Computed values

| compound | symmetry | system | method | work function [eV] |
|---|---|---|---|---|
| Sc2NiRh | Fm-3m, cubic | (111) surface plane, no spin | r²SCAN | 3.38 |